First-principles data

When Ga3InAu4Hf4 in P-43m (at 1 GPa) is calculated with r2SCAN+D3(BJ), the mean atomic volume is 20.2 Å³/atom.
We ran PBEsol on WCu4 in I4/m and found that its mean density of states in a window of roughly ±0.2 eV centred on EF is 0.718 states/eV per atom, its Hill shear modulus is 38.65 GPa, its Hill Young's modulus EH is 109.0 GPa, its C11 is 262.9 GPa, its C12 is 170.5 GPa and its C13 is 166.9 GPa.
When ordered Zn0.25Cd0.75Te in P-43m is calculated with r2SCAN, the highest Gamma-point phonon wavenumber of the calculated cell is 160.0 cm⁻¹ and the ΔE_mix vs. F-43m CdTe and F-43m ZnTe is 7.973 meV/atom.
We ran r2SCAN on SnHgPbZnS4 in Pmm2 and found that its highest Gamma-point phonon wavenumber of the calculated cell is 273.3 cm⁻¹.
When Lu2La2S4TeSe in C2 is calculated with SG4, the mean atomic volume is 29.7 Å³/atom.
We ran r2SCAN on ZnAgLiGeTe4 in I-4 (remark: doubtful) and found that its average electron effective mass is 0.26 m_0.
When BiHfZn in P4/nmm is calculated with HISS, the mean density of states in a window of roughly ±0.2 eV centred on EF is 0.369 states/eV per atom.
We ran PBEsol on InYGe2O7 in C2 (+2% biaxial strain in the (001) plane, other dimensions held) and found that its energy difference ΔE with respect to the unstrained lattice is 9.662 meV/atom and its mean in-plane stress σ∥ (positive = tensile) is 5.564 GPa.
When ZrTi3B4 in Pmm2 is calculated with PBEsol, the lowest ω_opt(Γ) (< 0 if imaginary) is 170.7 cm⁻¹, the electron-phonon mass enhancement parameter λ is 0.418 and the mean free path of electrons at 300 K is 4.005 nm.
We ran LDA on Al4YSr in F-43m and found that its formation energy per atom is -0.40 eV/atom.
When CoNiAl2 in P4/mmm is calculated with HSE06, the formation energy per atom is -0.69 eV/atom.
We ran r2SCAN on Hf2AlCuO6 in R3 (at 8 GPa) and found that its lowest ω_opt(Γ) (< 0 if imaginary) is 93.35 cm⁻¹.
When Ga3BP4 in P-4m2 (+2.25% biaxial strain in the (001) plane) is calculated with LDA (remark: without LO-TO splitting), the highest-frequency Γ mode without LO–TO splitting is 621 cm⁻¹.
When Cu2As in Fm-3m (on the lattice of Rh2As) is calculated with HSE12, the mean density of states in a window of roughly ±0.2 eV centred on EF is 0.301 states/eV per atom and the average Fermi velocity is 10.31 10⁵ m/s.
When ditantalum silicide in I4/mcm (-1.2% uniaxial strain along [100]) is calculated with HISS, the mean atomic volume is 15.8 Å³/atom.
When TiRuNiAl in F-43m is calculated with rMS-RPBEl, the formation energy per atom is -0.71 eV/atom.
We ran PET-OMat-S (machine-learned potential) on Al2In3N3P2 in R3m and found that its C44 is 29.27 GPa, its Poisson's ratio (Hill) is 0.330, its calculated Vickers hardness (empirical relation) is 5.470 GPa, its vL (polycrystal) is 5.467 km/s, its transverse elastic wave velocity in the polycrystal is 2.756 km/s and its elastic-constant Debye temperature TD is 354.4 K.
When Ag3VS3Se in R3m is calculated with r2SCANh+SOC, the mean atomic volume is 27.6 Å³/atom.
When ordered GeSe0.5Te0.5 in R3m is calculated with LDA (remark: without LO-TO splitting), the highest-frequency Γ mode without LO–TO splitting is 207 cm⁻¹.
When ordered Cd0.25Zn0.75Te in P-4m2 (+1.6% biaxial strain in the (001) plane) is calculated with CAM-B3LYP, the calculated minimum direct energy gap is 4.258 eV.
When Al3GaAsP2Sb in Cm is calculated with GFN1-xTB (tight binding), the mean atomic volume is 22.7 Å³/atom.
When PdSr2Se in R-3m is calculated with r2SCAN (remark: without LO-TO splitting), the highest-frequency Γ mode without LO–TO splitting is 160 cm⁻¹.
We ran MACE-MPA-0 (machine-learned potential) on ZrTiSr2O6 in C2/m and found that its formation energy per atom is -3.33 eV/atom.
When Zr3ScC in Pm-3m (on the lattice of ScZr3O) is calculated with r2SCAN, the average nearest-neighbour interatomic distance is 2.464 angstrom and the average nearest-neighbor distance at the 6-coordinate C site is 2.275 angstrom.